DFT results

Formula & Space group & Method & Remark & Result \\
\hline
CdBe5S5Se & P3m1 & PBEsol & - & mh* (harmonic average over directions) 0.652 m0; G_VRH 47.79 GPa; polycrystalline Young's modulus (Hill) 120.5 GPa; second-order elastic constant C11 147.1 GPa; second-order elastic constant C12 50.48 GPa \\
AuAlTe2 & R-3m & r²SCAN & - & mh* (harmonic average over directions) 0.384 m0 \\
NaLi2LaBi2 & P-3m1, trigonal & PBEsol & doubtful: the gap is so narrow that the bands may be inverted & mh* (harmonic average over directions) 0.263 m0 \\
Rb2ScCl5 & P4/mmm, tetragonal & r²SCAN & doubtful & mh* (harmonic average over directions) 1.616 m0 \\